r²SCAN gives titanium at an interstitial site (Ti_i) in beta-silicon nitride (overall spin moment 1 μB when the defect charge is -1, 0 μB when it is -2) (remark: one charge is never the lowest (negative U); such values missed their lab check) a structural relaxation energy of the q = -1 state from the atomic positions of the q = -2 state of 1.21 eV, a Huang–Rhys S of the final charge state -1 after a vertical transition at the geometry of charge state -2 of 24, an effective phonon energy ħΩ in charge state -1, along the -1/-2 configuration coordinate of 44 meV, a structural relaxation energy of the q = -2 state from the atomic positions of the q = -1 state of 0.99 eV, a Huang–Rhys S of the final charge state -2 after a vertical transition at the geometry of charge state -1 of 19 and an effective phonon energy ħΩ in charge state -2, along the -1/-2 configuration coordinate of 44 meV.

HSE predicts that chromium replacing gallium (Cr_Ga) in wurtzite gallium nitride in P63mc (overall spin moment 3 μB when the defect charge is 0, 4 μB when it is -1) (remark: such values missed their lab check) has a structural relaxation energy of the q = 0 state from the atomic positions of the q = -1 state of 0.72 eV, a Huang–Rhys S of the final charge state 0 after a vertical transition at the geometry of charge state -1 of 12, an effective phonon energy ħΩ in charge state 0, along the 0/-1 configuration coordinate of 57 meV, a structural relaxation energy of the q = -1 state from the atomic positions of the q = 0 state of 0.69 eV, a Huang–Rhys S of the final charge state -1 after a vertical transition at the geometry of charge state 0 of 12 and an effective phonon energy ħΩ in charge state -1, along the 0/-1 configuration coordinate of 52 meV.

DD-r2SCAN gives aluminum replacing hafnium (Al_Hf) in monoclinic hafnia (overall spin moment 2 μB when the defect charge is +1, 1 μB when it is 0) (remark: the same atoms are lower as another defect; from an extrapolated curve; such values missed their lab check) a structural relaxation energy of the q = +1 state from the atomic positions of the q = 0 state of 1.16 eV and a Huang–Rhys S of the final charge state +1 after a vertical transition at the geometry of charge state 0 of 34.

HSE predicts that the carbon–vacancy pair (Va_Si–C_Si) in diamond cubic silicon in Fd-3m (overall spin moment 0 μB when the defect charge is 0, 1 μB when it is -1) (remark: the spin is unsure; may be a broken-symmetry spin state; such values missed their lab check) has a structural relaxation energy of the q = 0 state from the atomic positions of the q = -1 state of 0.11 eV, a Huang–Rhys S of the final charge state 0 after a vertical transition at the geometry of charge state -1 of 3.3, an effective phonon energy ħΩ in charge state 0, along the 0/-1 configuration coordinate of 34 meV, a structural relaxation energy of the q = -1 state from the atomic positions of the q = 0 state of 0.12 eV, a Huang–Rhys S of the final charge state -1 after a vertical transition at the geometry of charge state 0 of 3.3 and an effective phonon energy ħΩ in charge state -1, along the 0/-1 configuration coordinate of 35 meV.

r²SCAN predicts that interstitial Au in 4H-SiC in P63mc (net spin 0 μB at charge +1 and 1 μB at charge 0, in a metastable form at charge +1) (remark: one charge is never the lowest (negative U); such values missed their lab check) has a structural relaxation energy of the q = +1 state from the atomic positions of the q = 0 state of 0.61 eV, a Huang–Rhys S of the final charge state +1 after a vertical transition at the geometry of charge state 0 of 26, an effective phonon energy ħΩ in charge state +1, along the +1/0 configuration coordinate of 21 meV, a structural relaxation energy of the q = 0 state from the atomic positions of the q = +1 state of 0.70 eV, a Huang–Rhys S of the final charge state 0 after a vertical transition at the geometry of charge state +1 of 27 and an effective phonon energy ħΩ in charge state 0, along the +1/0 configuration coordinate of 23 meV.

DD-r2SCAN gives a substitutional mercury dopant (Hg_Ge) in diamond-cubic germanium (overall spin moment 2 μB when the defect charge is 0, 1 μB when it is -1) (remark: the spin is unsure; depends on the cell's size; such values missed their lab check) a structural relaxation energy of the q = 0 state from the atomic positions of the q = -1 state of 0.03 eV, a Huang–Rhys S of the final charge state 0 after a vertical transition at the geometry of charge state -1 of 2.4, an effective phonon energy ħΩ in charge state 0, along the 0/-1 configuration coordinate of 13 meV, a structural relaxation energy of the q = -1 state from the atomic positions of the q = 0 state of 0.04 eV, a Huang–Rhys S of the final charge state -1 after a vertical transition at the geometry of charge state 0 of 2.6 and an effective phonon energy ħΩ in charge state -1, along the 0/-1 configuration coordinate of 14 meV.

DD-r2SCAN predicts that carbon replacing oxygen (C_O) in monoclinic gallium(III) oxide (O site type: 3 × Ga at mean 1.91 Å, spin polarization 1 μB at q = +3 and 0 μB at q = +2, metastable minimum used for q = +3) (remark: it has rearranged away from the named sites; one charge is never the lowest (negative U); such values missed their lab check) has a structural relaxation energy of the q = +3 state from the atomic positions of the q = +2 state of 1.42 eV, a Huang–Rhys S of the final charge state +3 after a vertical transition at the geometry of charge state +2 of 39, an effective phonon energy ħΩ in charge state +3, along the +3/+2 configuration coordinate of 32 meV, a structural relaxation energy of the q = +2 state from the atomic positions of the q = +3 state of 1.59 eV, a Huang–Rhys S of the final charge state +2 after a vertical transition at the geometry of charge state +3 of 37 and an effective phonon energy ħΩ in charge state +2, along the +3/+2 configuration coordinate of 39 meV.

HISS gives selenium replacing oxygen (Se_O) in IGZO in P2/m (ordered cations, at the O site with nearest neighbours 1 Ga + 3 In (d_avg = 2.15 Å), spin moment 0 μB in the +4 charge state and 1 μB in the +3 charge state) (remark: it has rearranged away from the named sites; one charge is never the lowest (negative U); an unsure charge correction; such values missed their lab check) a structural relaxation energy of the q = +4 state from the atomic positions of the q = +3 state of 2.36 eV, a Huang–Rhys S of the final charge state +4 after a vertical transition at the geometry of charge state +3 of 55, an effective phonon energy ħΩ in charge state +4, along the +4/+3 configuration coordinate of 41 meV and an effective phonon energy ħΩ in charge state +3, along the +4/+3 configuration coordinate of 23 meV.

HSE predicts that lead replacing silicon (Pb_Si) in α-quartz silica in P3221 (overall spin moment 1 μB when the defect charge is -1, 0 μB when it is -2) (remark: such values missed their lab check) has a structural relaxation energy of the q = -1 state from the atomic positions of the q = -2 state of 1.89 eV and a structural relaxation energy of the q = -2 state from the atomic positions of the q = -1 state of 1.78 eV.

DD-r2SCAN predicts that Re on Zr's site in monoclinic ZrO2 in P21/c (net spin 3 μB at charge 0 and 2 μB at charge -1) (remark: such values missed their lab check) has a structural relaxation energy of the q = 0 state from the atomic positions of the q = -1 state of 0.85 eV, a Huang–Rhys S of the final charge state 0 after a vertical transition at the geometry of charge state -1 of 14, an effective phonon energy ħΩ in charge state 0, along the 0/-1 configuration coordinate of 54 meV, a structural relaxation energy of the q = -1 state from the atomic positions of the q = 0 state of 0.77 eV, a Huang–Rhys S of the final charge state -1 after a vertical transition at the geometry of charge state 0 of 13 and an effective phonon energy ħΩ in charge state -1, along the 0/-1 configuration coordinate of 50 meV.

DD-r2SCAN gives cadmium replacing aluminum (Cd_Al) in corundum (aluminum oxide) (overall spin moment 1 μB when the defect charge is 0, 0 μB when it is -1) (remark: such values missed their lab check) a structural relaxation energy of the q = 0 state from the atomic positions of the q = -1 state of 1.06 eV, a Huang–Rhys S of the final charge state 0 after a vertical transition at the geometry of charge state -1 of 16, an effective phonon energy ħΩ in charge state 0, along the 0/-1 configuration coordinate of 54 meV, a structural relaxation energy of the q = -1 state from the atomic positions of the q = 0 state of 1.41 eV, a Huang–Rhys S of the final charge state -1 after a vertical transition at the geometry of charge state 0 of 21 and an effective phonon energy ħΩ in charge state -1, along the 0/-1 configuration coordinate of 60 meV.

HISS predicts that iridium replacing gallium (Ir_Ga) in CuAu-type In0.5Ga0.5As (overall spin moment 0 μB when the defect charge is +2, 1 μB when it is +1) (remark: such values missed their lab check) has a structural relaxation energy of the q = +2 state from the atomic positions of the q = +1 state of 0.18 eV, a Huang–Rhys S of the final charge state +2 after a vertical transition at the geometry of charge state +1 of 14, an effective phonon energy ħΩ in charge state +2, along the +2/+1 configuration coordinate of 12 meV, a structural relaxation energy of the q = +1 state from the atomic positions of the q = +2 state of 0.19 eV, a Huang–Rhys S of the final charge state +1 after a vertical transition at the geometry of charge state +2 of 14 and an effective phonon energy ħΩ in charge state +1, along the +2/+1 configuration coordinate of 13 meV.